{"formula": "β-Ga2O3", "sg": "C2/m", "case": "Ca on Ga's site next to a vacancy of Ga, charge -1, spin 1/2, on the Ga site with 4 O at a mean 1.84 Å and the Ga site with 6 O at a mean 2.00 Å, about C1 symmetry, nucleus: Ga with 4 O at 1.83 to 1.85 Å, 3.96 Å from the atom with the most spin", "xc": "HSE06", "remark": "the isotropic part lacks core polarization", "principal ⁶⁹Ga hyperfine value (smallest in size) [MHz]": 3.32, "principal ⁶⁹Ga hyperfine value (middle in size) [MHz]": 3.72, "principal ⁶⁹Ga hyperfine value (largest in size) [MHz]": 6.41}